First-principles data

[r2SCAN] ZnMg₃O₄ (Pmmm, #47), at 8 GPa: lattice constant a = 2.943 Å, lattice constant b = 4.156 Å, lattice constant c = 5.880 Å, density = 4.670 g/cm³, mean distance to the nearest neighbour = 2.069 Å, shortest distance from Mg to its first shell of neighbours = 2.052 Å
[r2SCAN] Cs2TeCl4Br2 (I4/mmm): lattice constant a = 7.660 Å, lattice constant c = 10.59 Å, density = 3.714 g/cm³, mean distance to the nearest neighbour = 2.869 Å